MgO, Ga_Mg-H_i, charge +1, spin 1/2, about C4v symmetry, nucleus: Mg with 6 O at 2.04 to 2.20 Å and 1 H at 2.28 Å, 2.28 Å from the atom with the most spin, mean of 4 alike / DFT-HSE06 (remark: this charge is never the stable one; the isotropic part lacks core polarization) / principal ²⁵Mg hyperfine value (smallest in size) 0.22 MHz / principal ²⁵Mg hyperfine value (middle in size) 0.64 MHz / principal ²⁵Mg hyperfine value (largest in size) 0.72 MHz